Simulation summary

r2SCAN+rVV10 predicts that C8H8ClNO2 [No. 4] has a nearest-neighbour H–N distance of 1.01 Å, a nearest-neighbour C–H distance of 1.08 Å, a nearest-neighbour C–O distance of 1.23 Å, a nearest-neighbour C–N distance of 1.36 Å, a shortest C–C distance of 1.37 Å and a nearest-neighbour C–Cl distance of 1.74 Å. r2SCAN+rVV10 predicts that C36H26Cl2N2O8 [P-1] has a nearest-neighbour H–N distance of 1.06 Å, a nearest-neighbour C–H distance of 1.08 Å, a nearest-neighbour H–O distance of 1.08 Å, a nearest-neighbour C–O distance of 1.23 Å, a shortest C–C distance of 1.35 Å and a nearest-neighbour C–Cl distance of 1.74 Å. DFT-r2SCAN predicts that Ba6PtAg [No. 163] has a nearest-neighbour Ba–Pt distance of 3.15 Å and a nearest-neighbour Ba–Ag distance of 3.38 Å. DFT-r2SCAN gives LiSc3S4 [No. 65] a nearest-neighbour Li–S distance of 2.58 Å and a nearest-neighbour Sc–S distance of 2.60 Å. r2SCAN+rVV10 gives Rb3Tl2PaS6 [No. 12] a nearest-neighbour Pa–S distance of 2.66 Å, a nearest-neighbour Tl–S distance of 2.92 Å and a nearest-neighbour Rb–S distance of 3.24 Å. DFT-r2SCAN predicts that Ce(PO4)Cl [No. 12] has a nearest-neighbour P–O distance of 1.52 Å, a nearest-neighbour Ce–O distance of 2.21 Å and a nearest-neighbour Ce–Cl distance of 2.75 Å. r2SCAN+U gives Rb2PbCoF6 [No. 12] a nearest-neighbour Co–F distance of 2.05 Å, a nearest-neighbour Pb–F distance of 2.41 Å and a nearest-neighbour Rb–F distance of 2.89 Å. DFT-r2SCAN gives U2TaS6 [No. 14] a nearest-neighbour Ta–S distance of 2.43 Å and a nearest-neighbour U–S distance of 2.70 Å. DFT-r2SCAN gives SrCaRu2Ge2 [P4mm] a nearest-neighbour Ru–Ge distance of 2.48 Å, a nearest-neighbour Ca–Ru distance of 2.99 Å and a nearest-neighbour Sr–Ru distance of 3.16 Å. r2SCAN+rVV10 predicts that GaPSe3S [No. 1] has a nearest-neighbour P–S distance of 2.05 Å, a nearest-neighbour P–Se distance of 2.21 Å and a nearest-neighbour Ga–S distance of 2.31 Å. DFT-r2SCAN predicts that Ti3Ru4Ga [No. 47] has a nearest-neighbour Ti–Ru distance of 2.59 Å and a nearest-neighbour Ru–Ga distance of 2.63 Å. DFT-r2SCAN gives Ni3Pt2Zn4 [No. 12] a shortest Ni–Ni distance of 2.51 Å, a nearest-neighbour Ni–Zn distance of 2.52 Å and a nearest-neighbour Ni–Pt distance of 2.59 Å. r2SCAN+rVV10 predicts that C14H13N3 [No. 2] has a nearest-neighbour H–N distance of 1.02 Å, a nearest-neighbour C–H distance of 1.08 Å, a nearest-neighbour C–N distance of 1.16 Å and a shortest C–C distance of 1.38 Å. DFT-r2SCAN predicts that SmTb(PO4)2 [No. 119] has a nearest-neighbour P–O distance of 1.54 Å, a nearest-neighbour Tb–O distance of 2.34 Å and a nearest-neighbour Sm–O distance of 2.36 Å. DFT-r2SCAN predicts that Li2CuScO4 [No. 119] has a nearest-neighbour Cu–O distance of 1.94 Å, a nearest-neighbour Li–O distance of 2.07 Å and a nearest-neighbour Sc–O distance of 2.08 Å. r2SCAN+rVV10 gives AcMgGeCl [No. 166] a nearest-neighbour Mg–Ge distance of 2.76 Å and a nearest-neighbour Ac–Cl distance of 3.06 Å.